First-principles data

In the lab, unstrained CuNbO3 (C2/m) shows a band gap of 2.0 eV (approximate value). When CuNbO$_{3}$ (C2/m, monoclinic) (+2% (001) biaxial strain) is calculated with evGW0@r2SCAN, the computed E$_{gap}$ is 2.50 eV.